Computed values

Rb2H2Te (space group C2/c) by r2SCAN+rVV10 shifted to the HSE06 gap => direct absorption edge (α = 1 μm⁻¹) 4.15 eV, calculated onset energy in excess of the band gap E_g 0.17 eV, direct absorption edge (α = 10 μm⁻¹) 4.22 eV, direct absorption coefficient at 589 nm 0.00 per μm, ideal PCE at 0.5 μm absorber thickness (direct transitions only) 0.0 %
Rb3TbY2S6 (space group C2/m) by r2SCAN+rVV10 shifted to the HSE06 gap (remark: 4f levels left out) => direct absorption edge (α = 1 μm⁻¹) 3.90 eV, calculated onset energy in excess of the band gap E_g 0.67 eV, direct absorption edge (α = 10 μm⁻¹) 3.96 eV, direct absorption coefficient at 589 nm 0.00 per μm, ideal PCE at 0.5 μm absorber thickness (direct transitions only) 0.1 %
BaSc2(P2O7)2 (space group P-1) by r2SCAN shifted to the HSE06 gap => direct absorption edge (α = 1 μm⁻¹) 7.21 eV, calculated onset energy in excess of the band gap E_g 0.07 eV, direct absorption edge (α = 10 μm⁻¹) 7.38 eV, direct absorption coefficient at 589 nm 0.00 per μm, ideal PCE at 0.5 μm absorber thickness (direct transitions only) 0.0 %
TlUSbO6 (space group Imma) by r2SCAN shifted to the HSE06 gap => direct absorption edge (α = 1 μm⁻¹) 4.01 eV, calculated onset energy in excess of the band gap E_g 0.66 eV, direct absorption edge (α = 10 μm⁻¹) 4.19 eV, direct absorption coefficient at 589 nm 0.00 per μm, ideal PCE at 0.5 μm absorber thickness (direct transitions only) 0.2 %
TlMgMnBr5 (space group C2/c) by r2SCAN+U+rVV10 shifted to the HSE06 gap => direct absorption edge (α = 1 μm⁻¹) 4.83 eV, calculated onset energy in excess of the band gap E_g 0.13 eV, direct absorption edge (α = 10 μm⁻¹) 5.11 eV, direct absorption coefficient at 589 nm 0.00 per μm, ideal PCE at 0.5 μm absorber thickness (direct transitions only) 0.0 %
HgAl2O4 (space group I-4) by r2SCAN shifted to the HSE06 gap => direct absorption edge (α = 1 μm⁻¹) 3.70 eV, calculated onset energy in excess of the band gap E_g 0.69 eV, direct absorption edge (α = 10 μm⁻¹) 4.34 eV, direct absorption coefficient at 589 nm 0.00 per μm, ideal PCE at 0.5 μm absorber thickness (direct transitions only) 0.4 %
Cs2PbZr3O8 (space group R3m) by r2SCAN shifted to the HSE06 gap => direct absorption edge (α = 1 μm⁻¹) 4.75 eV, calculated onset energy in excess of the band gap E_g 0.07 eV, direct absorption edge (α = 10 μm⁻¹) 5.03 eV, direct absorption coefficient at 589 nm 0.00 per μm, ideal PCE at 0.5 μm absorber thickness (direct transitions only) 0.0 %
Cs2Mo3O9(SeO3) (space group P63) by r2SCAN shifted to the HSE06 gap => direct absorption edge (α = 1 μm⁻¹) 3.82 eV, calculated onset energy in excess of the band gap E_g 0.02 eV, direct absorption edge (α = 10 μm⁻¹) 4.50 eV, direct absorption coefficient at 589 nm 0.00 per μm, ideal PCE at 0.5 μm absorber thickness (direct transitions only) 0.2 %
Y2SCl4 (space group C2/c) by r2SCAN shifted to the HSE06 gap => direct absorption edge (α = 1 μm⁻¹) 4.61 eV, calculated onset energy in excess of the band gap E_g 0.02 eV, direct absorption edge (α = 10 μm⁻¹) 4.79 eV, direct absorption coefficient at 589 nm 0.00 per μm, ideal PCE at 0.5 μm absorber thickness (direct transitions only) 0.0 %
Ca3UO6 (space group R-3) by r2SCAN shifted to the HSE06 gap with spin–orbit coupling => direct absorption edge (α = 1 μm⁻¹) 4.51 eV, calculated onset energy in excess of the band gap E_g 0.71 eV, direct absorption edge (α = 10 μm⁻¹) 5.51 eV, direct absorption coefficient at 589 nm 0.00 per μm, ideal PCE at 0.5 μm absorber thickness (direct transitions only) 0.1 %
AgFeSi2O6 (space group C2/c) by r2SCAN+U shifted to the HSE06 gap => direct absorption edge (α = 1 μm⁻¹) 3.35 eV, calculated onset energy in excess of the band gap E_g 0.03 eV, direct absorption edge (α = 10 μm⁻¹) 3.47 eV, direct absorption coefficient at 589 nm 0.00 per μm, ideal PCE at 0.5 μm absorber thickness (direct transitions only) 1.9 %
C10H13ClN4O3 (space group P-1) by r2SCAN+rVV10 shifted to the HSE06 gap => direct absorption edge (α = 1 μm⁻¹) 4.91 eV, calculated onset energy in excess of the band gap E_g 0.00 eV, direct absorption edge (α = 10 μm⁻¹) 4.93 eV, direct absorption coefficient at 589 nm 0.00 per μm, ideal PCE at 0.5 μm absorber thickness (direct transitions only) 0.0 %